Relaxed structures from a DFT study of these cases:
- H2 adsorbed on amorphous Ta2O5 with 4.7 OH per nm², carrying the product of Ru(PhEt)(Et-chd) → RuC8H12* + C8H10* (and then C8H10 leaves to the gas)
- the reaction Ru(Et-chd)* + H2 → RuH(Et-chd·H)* on amorphous Ta2O5 with 4.7 OH per nm², carrying the product of Ru(PhEt)(Et-chd) → RuC8H12* + C8H10* (and then C8H10 leaves to the gas)
- the reaction Ru(Et-chd)* + H2 → Ru(H2)* + Et-chd (with the co-reactant's H-H bond parted) on amorphous Ta2O5 with 4.7 OH per nm², carrying the product of Ru(PhEt)(Et-chd) → RuC8H12* + C8H10* (and then C8H10 leaves to the gas)

They can include metastable forms and reference structures, such as a clean host or a free molecule. Learned potentials proposed many of the starting structures, and made any amorphous part.

A slab (C8H24O66RuTa24), relaxed in r2SCAN+rVV10 with the first 49 atoms held:
123
Lattice="11.1278 0 0 -0.443 11.4116 0 0 0 30" pbc="T T F"
H 3.724 9.519 6
H 2.882 7.387 6.176
O 2.842 9.295 6.318
O 2.924 6.495 6.567
H 0.595 9.244 6.573
H 1.854 0.684 7.546
O 0.745 9.534 7.479
H 6.773 5.905 7.679
O 9.882 7.999 7.74
O 7.698 6.181 7.752
O 4.599 10.292 7.785
O 2.536 0.328 8.125
O 4.84 5.154 8.054
Ta 2.679 9.712 8.248
Ta 3.183 6.081 8.387
O 7.596 0.341 8.471
O 9.711 10.951 8.577
H 5.228 4.592 8.747
O 1.61 5.16 8.701
O 10.525 2.332 8.774
O 10.202 5.142 8.752
Ta 9.133 6.652 8.841
O 3.209 7.957 8.753
Ta 5.841 0.005 9.033
O 1.934 2.64 8.963
Ta 10.502 9.309 9.037
O 4.866 1.625 9.154
Ta 9.224 1.087 9.33
Ta 0.372 3.85 9.551
O 7.918 2.576 9.663
O 1.227 9.526 9.707
Ta 3.028 1.444 9.814
O 8.508 8.423 9.819
O 3.427 10.754 9.916
O -0.254 7.551 10.129
O 3.652 5.792 10.381
O 8.093 5.994 10.474
O 5.946 4.169 10.618
O 5.814 10.594 10.649
Ta 7.89 4.029 10.814
O 9.86 3.814 10.904
O 9.649 0.663 11.041
O 5.704 8.032 10.97
O 10.435 9.963 11.014
O 1.763 1.004 11.234
O 3.557 2.826 11.165
O 1.224 3.877 11.188
Ta 7.494 7.897 11.373
O 2.809 8.551 11.393
Ta 4.32 4.615 11.547
Ta 0.793 8.363 11.59
Ta 4.354 9.544 11.565
Ta -0.191 11.388 12.207
O 1.23 6.758 12.496
O 7.705 9.408 12.466
O 3.763 11.24 12.494
O -0.043 2.043 12.58
O 8.011 3.472 12.582
Ta 1.931 2.752 12.707
O 10.167 8.086 12.715
O 0.987 9.963 12.726
O 2.873 4.617 12.856
O 5.343 5.553 12.875
Ta 10.018 3.59 13
O 9.915 5.424 12.979
O 7.647 6.829 13.013
O 4.856 9.092 13.339
O 9.722 11.11 13.696
O 1.652 0.886 13.756
O 3.551 2.37 13.751
O 0.8 3.95 13.868
Ta 3.496 0.436 14.072
Ta 9.646 6.989 14.095
Ta 1.835 5.817 14.155
O 2.93 7.398 14.211
Ta 8.229 10.138 14.158
O 6.72 11.281 14.249
Ta 6.42 5.991 14.335
O 9.38 3.24 14.796
O 0.131 6.612 14.919
O 8.679 8.482 14.979
Ta 4.022 8.628 15.033
O 2.905 10.161 15.025
H 3.712 4.198 15.068
O 6.236 4.282 15.226
O 3.5 5.137 15.187
O 8.268 5.706 15.163
O 5.62 7.327 15.261
O 4.851 0.835 15.463
Ta 7.945 3.8 15.883
Ta 6.539 0.322 16.055
O 7.358 2.023 16.2
H 1.33 3.241 16.22
O 8.015 10.728 16.167
O 5.319 9.763 16.264
H 10.562 4.74 16.63
H 3.753 2.725 16.715
O 3.266 7.786 16.735
H 5.858 9.21 16.84
Ru 2.486 5.776 16.86
H 8.367 10.225 16.904
C 1.374 3.959 17.036
C 0.106 4.639 17.485
H 3.14 8.307 17.532
O 8.141 4.284 17.693
H 0.034 6.882 17.691
C 3.598 2.968 17.77
C 2.485 3.963 17.909
C 0.631 5.995 17.885
O 6.509 0.155 17.996
H 4.537 3.408 18.129
H 8.947 4.576 18.13
H 2.385 1.215 18.163
H 10.714 4.09 18.299
H 4.117 0.959 18.434
H 6.956 0.816 18.531
C 3.302 1.676 18.539
C 1.707 6.036 18.794
C 2.297 4.702 19.231
H 1.924 6.936 19.366
H 3.161 1.877 19.604
H 3.263 4.843 19.723
H 1.653 4.151 19.939

A slab (C8H26O66RuTa24), relaxed in r2SCAN+rVV10 with the first 49 atoms held:
125
Lattice="11.1278 0 0 -0.443 11.4116 0 0 0 30" pbc="T T F"
H 3.724 9.519 6
H 2.882 7.387 6.176
O 2.842 9.295 6.318
O 2.924 6.495 6.567
H 0.595 9.244 6.573
H 1.854 0.684 7.546
O 0.745 9.534 7.479
H 6.773 5.905 7.679
O 9.882 7.999 7.74
O 7.698 6.181 7.752
O 4.599 10.292 7.785
O 2.536 0.328 8.125
O 4.84 5.154 8.054
Ta 2.679 9.712 8.248
Ta 3.183 6.081 8.387
O 7.596 0.341 8.471
O 9.711 10.951 8.577
H 5.228 4.592 8.747
O 1.61 5.16 8.701
O 10.525 2.332 8.774
O 10.202 5.142 8.752
Ta 9.133 6.652 8.841
O 3.209 7.957 8.753
Ta 5.841 0.005 9.033
O 1.934 2.64 8.963
Ta 10.502 9.309 9.037
O 4.866 1.625 9.154
Ta 9.224 1.087 9.33
Ta 0.372 3.85 9.551
O 7.918 2.576 9.663
O 1.227 9.526 9.707
Ta 3.028 1.444 9.814
O 8.508 8.423 9.819
O 3.427 10.754 9.916
O -0.254 7.551 10.129
O 3.652 5.792 10.381
O 8.093 5.994 10.474
O 5.946 4.169 10.618
O 5.814 10.594 10.649
Ta 7.89 4.029 10.814
O 9.86 3.814 10.904
O 9.649 0.663 11.041
O 5.704 8.032 10.97
O 10.435 9.963 11.014
O 1.763 1.004 11.234
O 3.557 2.826 11.165
O 1.224 3.877 11.188
Ta 7.494 7.897 11.373
O 2.809 8.551 11.393
Ta 4.312 4.613 11.555
Ta 0.8 8.37 11.584
Ta 4.359 9.539 11.571
Ta -0.192 11.39 12.204
O 1.243 6.77 12.505
O 7.701 9.407 12.466
O 3.766 11.227 12.502
O -0.042 2.039 12.569
O 8.006 3.488 12.586
Ta 1.933 2.752 12.712
O 10.171 8.089 12.707
O 0.99 9.964 12.723
O 2.872 4.624 12.868
O 5.347 5.511 12.912
Ta 10.023 3.587 12.987
O 9.928 5.424 12.976
O 7.665 6.821 13.007
O 4.867 9.067 13.335
O 3.551 2.354 13.742
O 9.719 11.106 13.691
O 1.643 0.882 13.759
O 0.779 3.939 13.863
Ta 3.484 0.416 14.076
Ta 9.629 6.998 14.076
Ta 1.773 5.817 14.172
Ta 8.22 10.15 14.157
O 6.719 11.306 14.238
Ta 6.456 5.965 14.339
O 2.987 7.292 14.269
O 9.386 3.202 14.78
O 0.106 6.614 14.927
O 8.662 8.485 14.97
Ta 4.039 8.595 15.041
O 2.911 10.12 15
H 3.542 4.047 15.144
O 8.302 5.682 15.164
O 6.241 4.309 15.3
O 3.096 4.884 15.338
O 5.63 7.273 15.272
O 4.831 0.821 15.466
Ta 7.986 3.777 15.889
Ta 6.531 0.325 16.045
O 7.333 2.031 16.229
O 5.372 9.748 16.204
O 8.028 10.758 16.154
H 0.484 3.986 16.472
O 3.374 7.847 16.781
H 5.856 9.225 16.852
H 8.372 10.258 16.897
H 2.173 2.382 16.951
Ru 2.537 5.803 17.131
H 10.383 6.068 17.092
C 0.814 4.587 17.319
H 4.488 3.102 17.432
H 4.647 5.641 17.459
H 3.278 8.383 17.572
O 8.382 4.197 17.668
C -0.081 5.679 17.862
O 6.489 0.096 17.978
C 2.418 2.716 17.967
H 9.113 4.728 18.019
H 4.301 5.57 18.145
H 0.769 7.757 18.072
H 4.217 1.525 18.172
C 3.919 2.573 18.2
C 1.853 4.1 18.162
C 0.968 6.699 18.223
H 6.887 0.768 18.539
H 1.887 2.031 18.645
H 10.447 5.38 18.752
C 1.978 6.256 19.111
H 4.215 2.976 19.172
C 1.935 4.79 19.523
H 2.553 6.966 19.703
H 2.854 4.512 20.044
H 1.096 4.533 20.195

A slab (C8H24O66RuTa24), relaxed in r2SCAN+rVV10 with the first 49 atoms held:
123
Lattice="11.1278 0 0 -0.443 11.4116 0 0 0 30" pbc="T T F"
H 3.724 9.519 6
H 2.882 7.387 6.176
O 2.842 9.295 6.318
O 2.924 6.495 6.567
H 0.595 9.244 6.573
H 1.854 0.684 7.546
O 0.745 9.534 7.479
H 6.773 5.905 7.679
O 9.882 7.999 7.74
O 7.698 6.181 7.752
O 4.599 10.292 7.785
O 2.536 0.328 8.125
O 4.84 5.154 8.054
Ta 2.679 9.712 8.248
Ta 3.183 6.081 8.387
O 7.596 0.341 8.471
O 9.711 10.951 8.577
H 5.228 4.592 8.747
O 1.61 5.16 8.701
O 10.525 2.332 8.774
O 10.202 5.142 8.752
Ta 9.133 6.652 8.841
O 3.209 7.957 8.753
Ta 5.841 0.005 9.033
O 1.934 2.64 8.963
Ta 10.502 9.309 9.037
O 4.866 1.625 9.154
Ta 9.224 1.087 9.33
Ta 0.372 3.85 9.551
O 7.918 2.576 9.663
O 1.227 9.526 9.707
Ta 3.028 1.444 9.814
O 8.508 8.423 9.819
O 3.427 10.754 9.916
O -0.254 7.551 10.129
O 3.652 5.792 10.381
O 8.093 5.994 10.474
O 5.946 4.169 10.618
O 5.814 10.594 10.649
Ta 7.89 4.029 10.814
O 9.86 3.814 10.904
O 9.649 0.663 11.041
O 5.704 8.032 10.97
O 10.435 9.963 11.014
O 1.763 1.004 11.234
O 3.557 2.826 11.165
O 1.224 3.877 11.188
Ta 7.494 7.897 11.373
O 2.809 8.551 11.393
Ta 4.319 4.616 11.548
Ta 0.793 8.365 11.59
Ta 4.354 9.543 11.565
Ta -0.193 11.39 12.207
O 1.233 6.761 12.501
O 7.707 9.407 12.466
O 3.761 11.237 12.495
O -0.043 2.044 12.579
O 8.012 3.476 12.585
Ta 1.932 2.751 12.707
O 10.171 8.086 12.718
O 0.988 9.964 12.725
O 2.872 4.617 12.855
O 5.341 5.554 12.876
Ta 10.02 3.591 13.001
O 9.922 5.425 12.977
O 7.653 6.827 13.01
O 4.86 9.089 13.336
O 3.55 2.364 13.749
O 9.719 11.111 13.695
O 1.647 0.885 13.757
O 0.802 3.948 13.872
Ta 3.489 0.429 14.072
Ta 9.644 6.99 14.095
Ta 1.825 5.816 14.158
O 2.939 7.384 14.216
Ta 8.226 10.139 14.159
O 6.714 11.274 14.248
Ta 6.426 5.989 14.331
O 9.388 3.243 14.801
O 0.128 6.611 14.923
O 8.676 8.481 14.978
Ta 4.025 8.623 15.029
O 2.904 10.152 15.024
H 3.683 4.171 15.072
O 6.233 4.284 15.225
O 3.467 5.108 15.198
O 8.271 5.703 15.161
O 5.628 7.325 15.257
O 4.842 0.828 15.466
Ta 7.942 3.795 15.877
Ta 6.531 0.318 16.055
O 7.356 2.016 16.176
O 8.011 10.728 16.168
H 1.196 3.307 16.262
O 5.323 9.755 16.263
H 3.561 2.653 16.685
H 10.51 4.903 16.724
O 3.296 7.771 16.735
H 5.881 9.193 16.811
Ru 2.494 5.778 16.877
H 8.369 10.23 16.907
C 1.294 4.019 17.078
H 3.206 8.28 17.545
C 0.075 4.765 17.557
C 3.487 2.921 17.743
O 8.137 4.259 17.69
H 0.12 7.007 17.764
C 2.426 3.966 17.922
C 0.677 6.091 17.941
O 6.495 0.17 17.994
H 4.465 3.331 18.027
H 8.959 4.502 18.132
H 2.239 1.227 18.266
H 3.977 0.907 18.403
H 10.682 4.25 18.395
H 6.95 0.821 18.535
C 3.2 1.657 18.558
C 1.774 6.073 18.826
C 2.308 4.711 19.249
H 2.051 6.959 19.393
H 3.155 1.88 19.627
H 3.294 4.806 19.714
H 1.659 4.192 19.976

A slab (C8H24O66RuTa24), relaxed in r2SCAN+rVV10 with the first 49 atoms held:
123
Lattice="11.1278 0 0 -0.443 11.4116 0 0 0 30" pbc="T T F"
H 3.724 9.519 6
H 2.882 7.387 6.176
O 2.842 9.295 6.318
O 2.924 6.495 6.567
H 0.595 9.244 6.573
H 1.854 0.684 7.546
O 0.745 9.534 7.479
H 6.773 5.905 7.679
O 9.882 7.999 7.74
O 7.698 6.181 7.752
O 4.599 10.292 7.785
O 2.536 0.328 8.125
O 4.84 5.154 8.054
Ta 2.679 9.712 8.248
Ta 3.183 6.081 8.387
O 7.596 0.341 8.471
O 9.711 10.951 8.577
H 5.228 4.592 8.747
O 1.61 5.16 8.701
O 10.525 2.332 8.774
O 10.202 5.142 8.752
Ta 9.133 6.652 8.841
O 3.209 7.957 8.753
Ta 5.841 0.005 9.033
O 1.934 2.64 8.963
Ta 10.502 9.309 9.037
O 4.866 1.625 9.154
Ta 9.224 1.087 9.33
Ta 0.372 3.85 9.551
O 7.918 2.576 9.663
O 1.227 9.526 9.707
Ta 3.028 1.444 9.814
O 8.508 8.423 9.819
O 3.427 10.754 9.916
O -0.254 7.551 10.129
O 3.652 5.792 10.381
O 8.093 5.994 10.474
O 5.946 4.169 10.618
O 5.814 10.594 10.649
Ta 7.89 4.029 10.814
O 9.86 3.814 10.904
O 9.649 0.663 11.041
O 5.704 8.032 10.97
O 10.435 9.963 11.014
O 1.763 1.004 11.234
O 3.557 2.826 11.165
O 1.224 3.877 11.188
Ta 7.494 7.897 11.373
O 2.809 8.551 11.393
Ta 4.313 4.616 11.557
Ta 0.797 8.369 11.585
Ta 4.357 9.539 11.568
Ta -0.198 11.391 12.209
O 1.24 6.773 12.51
O 7.698 9.404 12.471
O 3.748 11.211 12.515
O -0.039 2.043 12.565
O 8.009 3.492 12.589
Ta 1.938 2.746 12.707
O 10.161 8.086 12.697
O 0.983 9.96 12.728
O 2.88 4.611 12.879
O 5.347 5.533 12.895
Ta 10.026 3.587 12.991
O 9.946 5.42 12.977
O 7.674 6.811 12.999
O 4.877 9.066 13.33
O 3.548 2.326 13.735
O 9.707 11.111 13.693
O 1.625 0.868 13.755
O 0.796 3.933 13.878
Ta 3.458 0.393 14.087
Ta 9.627 6.999 14.072
Ta 1.771 5.812 14.177
O 3.018 7.273 14.228
Ta 8.212 10.146 14.162
O 6.704 11.283 14.25
Ta 6.462 5.959 14.329
O 9.397 3.195 14.78
O 0.11 6.639 14.915
O 8.665 8.48 14.972
Ta 4.049 8.575 15.019
O 2.905 10.088 15.01
H 3.446 4.011 15.225
O 8.304 5.669 15.159
O 5.679 7.302 15.245
O 6.238 4.289 15.261
O 3.15 4.923 15.365
O 4.811 0.796 15.478
Ta 7.967 3.755 15.868
H 2.119 2.427 16.019
Ta 6.505 0.302 16.06
O 7.332 2.002 16.182
O 5.34 9.724 16.241
O 7.997 10.723 16.172
H 0.321 3.915 16.561
O 3.424 7.708 16.745
H 5.924 9.158 16.757
H 8.358 10.222 16.907
H 2.535 1.009 17.005
C 1.971 1.946 16.988
Ru 2.35 5.858 17.025
H 10.19 6.001 17.047
H 0.909 1.7 17.059
C 0.667 4.581 17.347
H 3.435 8.209 17.565
O 8.305 4.151 17.667
C 10.886 5.694 17.827
H 0.513 7.816 17.867
O 6.461 0.156 17.995
H 8.994 4.719 18.039
C 2.418 2.852 18.127
H 3.507 2.993 18.087
C 0.759 6.782 18.092
C 1.747 4.201 18.18
H 6.918 0.795 18.547
H 10.313 5.44 18.749
C 1.824 6.459 18.957
H 2.229 2.342 19.082
C 1.918 5.026 19.454
H 2.399 7.238 19.456
H 2.901 4.834 19.893
H 1.17 4.772 20.227

A slab (C8H26O66RuTa24), relaxed in r2SCAN+rVV10 with the first 49 atoms held:
125
Lattice="11.1278 0 0 -0.443 11.4116 0 0 0 30" pbc="T T F"
H 3.724 9.519 6
H 2.882 7.387 6.176
O 2.842 9.295 6.318
O 2.924 6.495 6.567
H 0.595 9.244 6.573
H 1.854 0.684 7.546
O 0.745 9.534 7.479
H 6.773 5.905 7.679
O 9.882 7.999 7.74
O 7.698 6.181 7.752
O 4.599 10.292 7.785
O 2.536 0.328 8.125
O 4.84 5.154 8.054
Ta 2.679 9.712 8.248
Ta 3.183 6.081 8.387
O 7.596 0.341 8.471
O 9.711 10.951 8.577
H 5.228 4.592 8.747
O 1.61 5.16 8.701
O 10.525 2.332 8.774
O 10.202 5.142 8.752
Ta 9.133 6.652 8.841
O 3.209 7.957 8.753
Ta 5.841 0.005 9.033
O 1.934 2.64 8.963
Ta 10.502 9.309 9.037
O 4.866 1.625 9.154
Ta 9.224 1.087 9.33
Ta 0.372 3.85 9.551
O 7.918 2.576 9.663
O 1.227 9.526 9.707
Ta 3.028 1.444 9.814
O 8.508 8.423 9.819
O 3.427 10.754 9.916
O -0.254 7.551 10.129
O 3.652 5.792 10.381
O 8.093 5.994 10.474
O 5.946 4.169 10.618
O 5.814 10.594 10.649
Ta 7.89 4.029 10.814
O 9.86 3.814 10.904
O 9.649 0.663 11.041
O 5.704 8.032 10.97
O 10.435 9.963 11.014
O 1.763 1.004 11.234
O 3.557 2.826 11.165
O 1.224 3.877 11.188
Ta 7.494 7.897 11.373
O 2.809 8.551 11.393
Ta 4.321 4.61 11.545
Ta 0.812 8.404 11.556
Ta 4.366 9.536 11.599
Ta -0.196 11.4 12.21
O 1.258 6.712 12.381
O 7.728 9.399 12.466
O 3.769 11.222 12.518
O -0.054 2.031 12.566
O 8.001 3.484 12.579
Ta 1.93 2.738 12.715
O 1.006 9.979 12.709
O 10.256 8.079 12.763
O 2.896 4.62 12.9
O 5.354 5.543 12.875
Ta 10.023 3.586 12.993
O 9.907 5.429 12.984
O 7.686 6.838 13.012
O 4.834 9.044 13.357
O 3.548 2.347 13.72
O 9.724 11.103 13.691
O 1.637 0.885 13.759
O 0.772 3.94 13.828
Ta 1.755 5.857 14.036
Ta 3.487 0.419 14.09
Ta 9.651 6.989 14.107
Ta 8.224 10.151 14.171
O 6.709 11.284 14.227
Ta 6.462 5.973 14.316
O 2.853 7.381 14.282
O 9.387 3.209 14.78
O 0.148 6.545 14.932
O 8.672 8.481 14.969
O 2.913 10.135 15.035
Ta 4.011 8.587 15.106
O 6.287 4.256 15.169
O 8.287 5.715 15.18
H 3.449 4.304 15.306
O 5.548 7.211 15.264
O 4.847 0.852 15.447
O 2.889 5.072 15.474
Ta 7.99 3.796 15.889
Ta 6.543 0.34 16.036
O 8.063 10.797 16.144
O 7.343 2.043 16.245
O 5.415 9.756 16.178
H 2.242 2.753 16.276
H 4.554 3.209 16.781
H -0.08 2.327 16.865
O 3.385 7.911 16.859
H 8.383 10.291 16.895
H 0.247 4.057 17.11
H 5.592 9.403 17.057
C 1.973 2.787 17.34
H 5.695 5.381 17.313
H 1.301 6.116 17.313
C 0.481 3.049 17.462
H 2.861 8.422 17.484
O 8.474 4.242 17.645
Ru 2.882 5.879 17.621
H 2.209 1.784 17.73
C 4.38 3.585 17.794
O 6.456 0.062 17.958
C 2.887 3.761 18.04
C 4.91 4.995 17.955
H 7.975 4.729 18.308
H 4.837 2.841 18.475
H 0.138 2.972 18.495
H 6.801 0.724 18.561
H 2.337 6.727 18.84
C 4.511 5.703 19.092
C 2.534 4.485 19.197
H 5.009 6.624 19.379
H 1.524 4.43 19.585
C 3.656 4.96 20.098
H 4.188 4.142 20.613
H 3.273 5.643 20.857

A slab (C8H26O66RuTa24), relaxed in r2SCAN+rVV10 with the first 49 atoms held:
125
Lattice="11.1278 0 0 -0.443 11.4116 0 0 0 30" pbc="T T F"
H 3.724 9.519 6
H 2.882 7.387 6.176
O 2.842 9.295 6.318
O 2.924 6.495 6.567
H 0.595 9.244 6.573
H 1.854 0.684 7.546
O 0.745 9.534 7.479
H 6.773 5.905 7.679
O 9.882 7.999 7.74
O 7.698 6.181 7.752
O 4.599 10.292 7.785
O 2.536 0.328 8.125
O 4.84 5.154 8.054
Ta 2.679 9.712 8.248
Ta 3.183 6.081 8.387
O 7.596 0.341 8.471
O 9.711 10.951 8.577
H 5.228 4.592 8.747
O 1.61 5.16 8.701
O 10.525 2.332 8.774
O 10.202 5.142 8.752
Ta 9.133 6.652 8.841
O 3.209 7.957 8.753
Ta 5.841 0.005 9.033
O 1.934 2.64 8.963
Ta 10.502 9.309 9.037
O 4.866 1.625 9.154
Ta 9.224 1.087 9.33
Ta 0.372 3.85 9.551
O 7.918 2.576 9.663
O 1.227 9.526 9.707
Ta 3.028 1.444 9.814
O 8.508 8.423 9.819
O 3.427 10.754 9.916
O -0.254 7.551 10.129
O 3.652 5.792 10.381
O 8.093 5.994 10.474
O 5.946 4.169 10.618
O 5.814 10.594 10.649
Ta 7.89 4.029 10.814
O 9.86 3.814 10.904
O 9.649 0.663 11.041
O 5.704 8.032 10.97
O 10.435 9.963 11.014
O 1.763 1.004 11.234
O 3.557 2.826 11.165
O 1.224 3.877 11.188
Ta 7.494 7.897 11.373
O 2.809 8.551 11.393
Ta 4.312 4.613 11.556
Ta 0.8 8.37 11.584
Ta 4.359 9.539 11.571
Ta -0.192 11.39 12.204
O 1.243 6.77 12.504
O 7.701 9.407 12.466
O 3.766 11.226 12.502
O -0.042 2.038 12.569
O 8.005 3.487 12.585
Ta 1.934 2.752 12.713
O 10.172 8.089 12.708
O 0.991 9.965 12.723
O 2.873 4.624 12.869
O 5.347 5.509 12.913
Ta 10.023 3.587 12.987
O 9.927 5.424 12.975
O 7.665 6.822 13.007
O 4.866 9.065 13.336
O 3.553 2.353 13.738
O 9.72 11.106 13.691
O 1.644 0.883 13.76
O 0.777 3.939 13.861
Ta 3.484 0.416 14.076
Ta 9.629 6.998 14.076
Ta 1.771 5.816 14.171
Ta 8.22 10.151 14.157
O 6.719 11.307 14.237
Ta 6.457 5.964 14.34
O 2.987 7.289 14.272
O 9.386 3.201 14.778
O 0.106 6.612 14.927
O 8.661 8.484 14.97
Ta 4.04 8.595 15.042
O 2.911 10.12 14.999
H 3.553 4.056 15.149
O 8.303 5.682 15.164
O 6.242 4.309 15.302
O 3.076 4.875 15.346
O 5.63 7.271 15.273
O 4.831 0.822 15.465
Ta 7.988 3.777 15.89
Ta 6.531 0.326 16.046
O 7.334 2.032 16.23
O 5.374 9.749 16.203
O 8.028 10.759 16.154
H 0.472 4.003 16.487
O 3.375 7.851 16.785
H 5.854 9.227 16.855
H 8.373 10.26 16.898
H 2.145 2.388 16.967
Ru 2.536 5.808 17.141
H 10.385 6.093 17.105
C 0.806 4.602 17.333
H 4.469 3.089 17.442
H 4.646 5.666 17.441
H 3.281 8.389 17.575
O 8.392 4.197 17.668
C -0.083 5.7 17.877
O 6.487 0.097 17.978
C 2.396 2.721 17.982
H 9.123 4.727 18.018
H 4.304 5.511 18.116
H 0.782 7.772 18.082
H 4.185 1.512 18.179
C 3.897 2.564 18.21
C 1.843 4.11 18.176
C 0.974 6.713 18.235
H 6.881 0.769 18.541
H 1.861 2.041 18.662
H 10.442 5.407 18.766
C 1.985 6.266 19.121
H 4.198 2.961 19.183
C 1.934 4.8 19.536
H 2.565 6.973 19.71
H 2.854 4.519 20.054
H 1.097 4.55 20.212

A slab (C8H24O66RuTa24), relaxed in r2SCAN+rVV10 with the first 49 atoms held:
123
Lattice="11.1278 0 0 -0.443 11.4116 0 0 0 30" pbc="T T F"
H 3.724 9.519 6
H 2.882 7.387 6.176
O 2.842 9.295 6.318
O 2.924 6.495 6.567
H 0.595 9.244 6.573
H 1.854 0.684 7.546
O 0.745 9.534 7.479
H 6.773 5.905 7.679
O 9.882 7.999 7.74
O 7.698 6.181 7.752
O 4.599 10.292 7.785
O 2.536 0.328 8.125
O 4.84 5.154 8.054
Ta 2.679 9.712 8.248
Ta 3.183 6.081 8.387
O 7.596 0.341 8.471
O 9.711 10.951 8.577
H 5.228 4.592 8.747
O 1.61 5.16 8.701
O 10.525 2.332 8.774
O 10.202 5.142 8.752
Ta 9.133 6.652 8.841
O 3.209 7.957 8.753
Ta 5.841 0.005 9.033
O 1.934 2.64 8.963
Ta 10.502 9.309 9.037
O 4.866 1.625 9.154
Ta 9.224 1.087 9.33
Ta 0.372 3.85 9.551
O 7.918 2.576 9.663
O 1.227 9.526 9.707
Ta 3.028 1.444 9.814
O 8.508 8.423 9.819
O 3.427 10.754 9.916
O -0.254 7.551 10.129
O 3.652 5.792 10.381
O 8.093 5.994 10.474
O 5.946 4.169 10.618
O 5.814 10.594 10.649
Ta 7.89 4.029 10.814
O 9.86 3.814 10.904
O 9.649 0.663 11.041
O 5.704 8.032 10.97
O 10.435 9.963 11.014
O 1.763 1.004 11.234
O 3.557 2.826 11.165
O 1.224 3.877 11.188
Ta 7.494 7.897 11.373
O 2.809 8.551 11.393
Ta 0.809 8.44 11.542
Ta 4.324 4.614 11.557
Ta 4.371 9.523 11.584
Ta -0.213 11.406 12.22
O 1.257 6.772 12.427
O 7.697 9.402 12.476
O 3.778 11.171 12.529
O -0.038 2.031 12.556
O 8.006 3.508 12.589
Ta 1.96 2.705 12.699
O 10.23 8.085 12.732
O 1.006 9.991 12.71
O 5.37 5.528 12.89
Ta 10.026 3.574 12.973
O 2.918 4.591 12.954
O 9.992 5.415 13.007
O 7.704 6.822 13.009
O 4.846 8.973 13.342
O 3.582 2.256 13.668
O 9.693 11.107 13.692
O 1.614 0.867 13.78
O 0.794 3.9 13.859
Ta 1.662 5.798 14
Ta 3.454 0.356 14.086
Ta 9.638 7.012 14.091
Ta 8.195 10.156 14.167
Ta 6.487 5.944 14.335
O 6.712 11.341 14.253
O 3.004 7.1 14.386
O 9.377 3.139 14.751
O 0.129 6.639 14.955
Ta 4.023 8.508 15.049
O 8.676 8.489 14.976
O 2.886 10.014 14.968
O 8.326 5.665 15.167
O 6.26 4.284 15.265
O 5.651 7.225 15.299
O 4.773 0.751 15.497
O 2.321 5.074 15.802
Ta 7.995 3.733 15.865
H 2.057 4.163 15.971
Ta 6.497 0.302 16.061
O 5.362 9.708 16.174
O 7.991 10.735 16.169
O 7.301 2.021 16.291
H 5.872 9.178 16.796
O 3.385 7.89 16.875
H 8.33 10.222 16.906
H 2.603 2.618 17.091
H 4.349 2.793 17.133
O 8.559 4.22 17.607
Ru 3.029 5.898 17.631
H 3.472 8.494 17.619
C 3.459 2.744 17.769
H 9.007 5.045 17.814
O 6.46 0.046 17.989
H 3.646 0.601 18.109
H 1.146 4.037 18.526
H 6.907 0.669 18.567
C 3.316 4.018 18.553
C 3.526 1.521 18.685
H 5.43 4.212 18.928
C 2.041 4.542 18.89
H 2.616 1.444 19.284
C 4.282 6.003 19.303
H 5.147 6.665 19.29
H 4.373 1.589 19.37
C 4.485 4.504 19.397
C 3.001 6.514 19.635
H 2.879 7.566 19.888
C 1.943 5.51 20.053
H 0.958 5.98 20.084
H 4.497 4.11 20.428
H 2.118 5.049 21.04
